Calculated properties

## GaSb in #216, under equibiaxial tensile strain in the (100) plane, relaxed along the normal
RPBE results
remark: not checked against measurements
first-peak true stress of the perfect crystal in biaxial tension: 5.94 GPa
biaxial engineering strain at peak stress: 17 %